Calculated properties

* Si (Fd3̄m, No. 227), periodically ordered alloy containing 1 B_Si per 8 Si lattice sites, electrically neutral P4̄3m cell of Si₇B, tensile test along [111], fully relaxed apart from the imposed strain: r2SCAN transverse strain (perpendicular to the load and to [1-10], at 15% tensile strain) -2.5 %, transverse strain (perpendicular to the load and to [1-10], at 17.5% tensile strain) -2.6 %, transverse strain (perpendicular to the load and to [1-10], at 18.2% tensile strain) -2.6 %, transverse strain (perpendicular to the load and to [1-10], at 18.8% tensile strain) -2.7 %, transverse strain (perpendicular to the load and to [1-10], at 19.4% tensile strain) -2.7 %